DFT results

Crystal; Case; Method; Remark; Initial-state part of the Sb 3d5/2 shift (relative to Sb bonded to 3 N in gaseous Sb(NMe2)3) [eV]
β-Si3N4(0001) with 6.0 NH2 and 6.0 NH per nm²; "Sb atom (in C4H12N2Sb; bonded to 2 N, and to N of the surface) of the adsorbed product of the step N-H* + Sb(NMe2)3 → N-Sb(NMe2)2* + HNMe2, coverage 0.67 per nm²"; r2SCAN ΔSCF on r2SCAN+rVV10 geometries; "not checked against measurements; the product may have lower forms"; -0.24